Calculated properties

[PBEsol] Ba2 Ca1 S3 (Immm, orthorhombic): hole effective mass (harmonic mean over directions) = 0.552 mₑ, G_Hill = 28.45 GPa, E_Hill = 71.57 GPa, ν (Hill average) = 0.258, longitudinal sound velocity v_l (polycrystalline) = 4.684 km/s
[r2SCAN+SOC] ZrWSi (Fmmm): ΔE_f = -0.44 eV/atom
[PBEsol] Cd3 Hg1 S1 Te3 (P3m1, trigonal): K_0 = 44 GPa
[GFN1-xTB (tight binding)] Si5 Sn1 (Imm2, orthorhombic): Debye temperature Θ_D from the average sound velocity = 418.8 K
[WC] Nb3VGa2C2 (P3m1) (remark: doubtful: it includes the strain energy of another functional's geometry): ΔE_f = -0.59 eV/atom
[HSE06] Ca2STe (R-3m): mean atomic volume = 27.6 Å³ per atom
[HSE06] MoNi4 (I4/m), +1.5% biaxial strain in the (001) plane (remark: without LO-TO splitting): highest-frequency Γ mode without LO–TO splitting = 258 cm-1
[EAM (force field)] Ag1 Cu1 (Pmmn, orthorhombic): G_Hill = 28.28 GPa, E_Hill = 78.19 GPa, ν (Hill average) = 0.382, longitudinal sound velocity v_l (polycrystalline) = 3.946 km/s, speed of sound (shear waves, polycrystal) = 1.722 km/s, Debye temperature Θ_D from the average sound velocity = 235.2 K